compound  symmetry  theory  electronic dielectric permittivity εel (r2SCAN meta-GGA)
Be2ZnSe3  P3m1  r²SCAN  5.83
SnHgCs2Te4  C2/c  r²SCAN  6.25
Sr2Ba2AsPH2  P21/m  r²SCAN  6.94
SbAsS3  Cmc21  r²SCAN  10.94